When HgZnCuBTe4 (I-4) is calculated with PET-OMAD-S (machine-learned potential), the shear modulus (Hill average) is 23.60 GPa, the Young's modulus (Hill average) is 62.21 GPa, the elastic constant C11 is 79.87 GPa, the elastic constant C12 is 49.00 GPa, the elastic constant C13 is 46.34 GPa and the elastic constant C33 is 71.52 GPa.
When Ag15P4S16Cl3 (I-43d) (+1.5% equibiaxial strain in (110)) is calculated with r2SCAN+D3(BJ) (remark: doubtful: the cells may differ in a second way, such as a distortion that only some of them made, so their differences needn't come from the stated change), the energy relative to the unstrained cell is -1.267 meV/atom and the mean in-plane stress, positive in tension is 0.566 GPa.
When Y4Ni2ZnGa (R-3m) is calculated with PET-OMat-S (machine-learned potential), the shear modulus (Hill average) is 25.27 GPa, the Young's modulus (Hill average) is 67.77 GPa, the elastic constant C11 is 104.3 GPa, the elastic constant C12 is 55.62 GPa, the elastic constant C13 is 53.29 GPa and the elastic constant C33 is 106.4 GPa.
When ScWN3 (R3c) is calculated with DD-RSH-CAM, the calculated band gap is 2.3 eV.
When GeSiO3 (P2/c) is calculated with HSE (remark: doubtful: it includes the strain energy of another functional's geometry), the formation energy is -2.1 eV/atom.
We ran PET-OMat-S (machine-learned potential) on Cr2HfN (Amm2) and found that its volume is 13 Å³/atom.
We ran r2SCAN+rVV10 on Al4Cu2Pt (C2/m) and found that its volume is 14 Å³/atom.
We ran GGA-PBEsol on NbKRb2O4 (I-42m) (remark: without LO-TO splitting) and found that its highest zone-center phonon frequency is 783 cm-1.
When Sn3GaAg2Ca2 (Cm) (at 0.5 gigapascals) is calculated with r²SCAN, the lattice constant a is 11.37 Å, the lattice constant b is 4.621 Å, the lattice constant c is 7.191 Å, the density is 6.354 g/cm³ and the mean distance to the nearest neighbour is 2.895 Å.
We ran evGW@r2SCAN on cubic perovskite CaRbH3 (+2.4% equibiaxial strain in (001)) and found that its calculated band gap is 7.3 eV.
We ran r²SCAN on HfLi2S2Se (C2/m) and found that its hole mass (harmonic mean over directions) is 0.707 m_e.
When C2H4O2SSe (Pc) (-1% uniaxial deformation along [010]) is calculated with HSE06+D3, the calculated band gap is 4.4 eV.
We ran GAM on In4Ga2P3As3 (P3m1) and found that its bulk modulus is 51 GPa.
We ran LDA on C10H6N2O2 (P-1) and found that its calculated smallest direct gap is 1.876 eV.
When CoGaF6 (R-3) (in the unit cell of CrCoF6) is calculated with GGA-PBEsol, the net magnetic moment is 0.5 μB/atom.
We ran LDA+SOC on MnCu2Ga (Fm-3m) (started as Fm-3m) and found that its density of states within about 0.2 eV of the Fermi level is 0.353 states/eV per atom, its largest spin moment on one atom is 3.328 μB and its largest orbital moment on one atom, in size is 0.006 μB.
When PtMoTi2 (P4/mmm) is calculated with HSE (remark: without LO-TO splitting), the highest zone-center phonon frequency is 323 cm-1.
We ran HSE on ZnAg4Sc5 (P4/mmm) (-3% uniaxial deformation along [110]) and found that its density of states within about 0.2 eV of the Fermi level is 0.565 states/eV per atom and its uniaxial stress, positive in tension is -2.863 GPa.
When Al5N3P2 (I4/mmm) is calculated with GGA-PBEsol, the density of states within about 0.2 eV of the Fermi level is 0.158 states/eV per atom.
We ran HSE on Ba2BiTaO6 (C2/m) (+1.5% uniaxial strain along [001]) and found that its onset of strong absorption (10 per μm) is 4.285 eV, its reflectance at 589 nm is 13.85 %, its refractive index at 589 nm is 2.185, its extinction coefficient at 589 nm is 0.000, its refractive index at 193 nm is 2.600 and its extinction coefficient at 193 nm is 1.100.
When ordered Y2GeSe0.5S0.5 (R3m) is calculated with SevenNet-0 (machine-learned potential), the formation energy is -1.4 eV/atom.
We ran r²SCAN on ScNdSb (I4/mmm) and found that its formation energy is -1.1 eV/atom.
When TiSiC2 (P63mc) (-0.75% uniaxial strain along [11-20]) is calculated with GGA-PBEsol, the volume is 12 Å³/atom.
We ran GGA-PBEsol on Fe3Ga (Pm-3n) and found that its formation energy is -0.1 eV/atom.
When PdRb2H6 (Fm-3m) ((001) biaxial strain, ε_∥ = +1%, ε_⊥ = 0) is calculated with LDA+SOC, the calculated smallest direct gap is 3.173 eV.
We ran HSE06+D3 on C16H4Cl4N4 (P-1) (remark: doubtful) and found that its hole mass (harmonic mean over directions) is 1.342 m_e.
We ran r²SCAN on Zr3Si5C8 (P3m1) and found that its mean electron effective mass is 0.87 m_e.
When SnZrBa2O6 (P4/mmm) is calculated with LDA (remark: doubtful: it includes the strain energy of another functional's geometry), the formation energy is -3.1 eV/atom.
When ordered LiIn0.5Al0.5Se0.75S1.25 (P1) is calculated with mTASK, the calculated band gap is 4.4 eV.
We ran rigid-ion Morse (force field) on SnTiBa2O6 (P4/mmm) (+0.75% uniaxial deformation along [001]) and found that its energy relative to the unstrained cell is 0.418 meV/atom and its uniaxial stress, positive in tension is 1.314 GPa.
In experiments on Mn2N (orthorhombic, Pbcn), the ordered moment is 1.6 μB (for Mn, 120 K). When Mn2N (P-31m) is calculated with LDA+SOC, the density of states within about 0.2 eV of the Fermi level is 0.987 states/eV per atom, the largest spin moment on one atom is 1.847 μB and the largest orbital moment on one atom, in size is 0.009 μB.
When ordered Ge0.5Si0.5C (R3m) is calculated with r²SCAN, the density of states within about 0.2 eV of the Fermi level is 0.161 states/eV per atom.